HSE06 run on BaZnBO₃F [P-6] finished: formation enthalpy = -2.69 eV/atom
HSE06 run on Ga₂₀CuAg₃S₃₂ [I-42m] finished: V/N = 21.8 A^3/atom
PBEsol run on MgCaSb [P4/nmm] finished: formation enthalpy = -0.63 eV/atom
r2SCAN run on Ru₃FeBa₁₂O₂₈ [P1] finished: total magnetic moment per atom = 0.14 μB per atom
HSE06 run on Cu₂GeTeS₂ [Imm2] finished: V/N = 21.2 A^3/atom
r2SCAN run on YB3O6 [C2] finished: total magnetic moment per atom = 0.00 μB per atom
r2SCAN run on (10-12)-oriented Hf₃GeN₂ surface [P6₃/mmc] finished: workfunction = 3.67 eV
r2SCAN run on (0001)-oriented La₅Ge₃ surface [P6₃/mcm] finished: workfunction = 2.19 eV
an optimally tuned hybrid (PBE-based, with a spin-orbit correction) run on AgZn2InTe4 [I-42m] finished: calculated energy difference ΔEg between the smallest direct and fundamental band gaps using the optimally tuned (OT) hybrid = 0.00 eV
r2SCAN run on (10-11)-oriented ReNbSi surface [P-62m] finished: E_surf = 2.47 J m-2
HSE06 run on Nb₄GaIn₃Bi₈O₂₈ [P2/m] finished: bandgap calculated with spin–orbit coupling (SOC) = 2.56 eV, theoretical density = 8.06 g/cc, decomposition energy (negative if stable) = 64 meV atom⁻¹
r2SCAN run on (11-1)-oriented MoV₈Y₇O₃₂ surface [C2] (remark: may be polar) finished: E_surf = 1.01 J m-2
r²SCAN+rVV10 run on AgCd2GaS4 [Pmn21] finished: formation enthalpy = -0.71 eV/atom
r²SCAN+rVV10 run on ScHf3Si4 [Pm] finished: bulk modulus B = 148 GPa
r2SCAN run on Mo₃Ta [Fm-3m] finished: γ (most stable face and termination) = 3.02 J m-2, work function Φ for the most stable facet and termination = 4.53 eV
PBEsol run on Mg16S15Br [I-43m] finished: V/N = 23.0 A^3/atom
r2SCAN run on (211)-oriented A15 Nb₃Si surface finished: workfunction = 3.78 eV
r²SCAN+D4 run on Y3N2 [Fddd] finished: mean specific surface energy of the Wulff polyhedron = 1.20 J m-2, dominant facet family's share of the equilibrium crystal shape (ECS) area = 57 %, equilibrium morphology flatness = 1.01, equilibrium crystal shape (ECS) elongation = 1.01, nanoparticle formation energy (size 5 nm) = -1.375 eV/atom
r²SCAN+U run on (0001)-oriented Ti₂MnZnO₆ surface [R3] finished: E_surf = 0.81 J m-2
r²SCAN+U run on (010)-oriented SnFeNaO₄ surface [Pmc2₁] finished: E_vac − E_VBM = 6.07 eV
HSE06+D3 run on CaPbI4 [C2/m] finished: calculated smallest direct gap = 3.48 eV, bandgap calculated with spin–orbit coupling (SOC) = 2.61 eV, theoretical density = 5.32 g/cc, decomposition energy (negative if stable) = 1 meV atom⁻¹
r2SCAN run on Cd₂Mg₂KAs₃ [R-3m] finished: theoretical density = 4.34 g/cc, decomposition energy (negative if stable) = -9 meV atom⁻¹, cohesive energy per atom = 2.48 eV/atom
the study of doping limits (r²SCAN+rVV10, against HSE06's band edges) run on Al2AsP [P-4m2] finished: n-type Fermi-level pinning position below the conduction band edge = -1.00 eV, p-type dopability limit above the valence band edge = -0.25 eV, lower of the two doping limits, each measured into the gap from its band edge = -1.00 eV
G₀W₀@r²SCAN run on SnZn₂O₄ [P4₁22] finished: calculated minimum direct gap minus fundamental gap from G0W0, excluding exciton binding = 0.00 eV